Calculated properties

monoclinic Mg2ZnO3 (C2/m), (001) in-plane biaxial strain of -2% by DFT-PBEsol → electron effective mass m* 0.31 m_e
monoclinic ZnGeO3 (C2/c) by DFT-PBE → electron effective mass m* 0.29 m_e
trigonal Sc2Ge2Te5 (P-3m1), (0001)-plane biaxial strain: -3%, cell clamped out of plane by r2SCAN+rVV10 → electron effective mass m* 0.54 m_e
monoclinic MnBr2 (C2/m), (001)-plane biaxial strain: +1.6%, cell clamped out of plane by DFT (LDA) (remark: doubtful) → electron effective mass m* 2.07 m_e
rhombohedral SrAl2HfO6 (R32) by DFT-r2SCAN → electron effective mass m* 0.73 m_e
monoclinic La2Si2O7 (P21/m), (001) in-plane biaxial strain of +1% by DFT-PBEsol (remark: doubtful: two programs disagree under PBEsol) → electron effective mass m* 0.72 m_e
monoclinic Ge8SSe4Te3 (Pm), under uniaxial strain of +3% in the [010] direction by DFT (LDA) (remark: doubtful) → electron effective mass m* 0.24 m_e
monoclinic HfSi2O6 (C2) by DFT-r2SCAN → electron effective mass m* 0.53 m_e
21R-SiC, (11-20) in-plane biaxial strain of +1.5% by DFT (LDA) → electron effective mass m* 0.51 m_e [experiment: unstrained SiC (α, P63mc): electron mass 0.6 m_e (averaged effective mass)]
monoclinic ZrSi2N4 (P21/m) by GFN1-xTB (tight binding) (remark: doubtful) → electron effective mass m* 5.22 m_e
LaNaOS (P4/nmm) by MS2 → electron effective mass m* 0.52 m_e
Cd2WGeO6 (R3) by DFT-PBEsol (remark: doubtful) → electron effective mass m* 0.89 m_e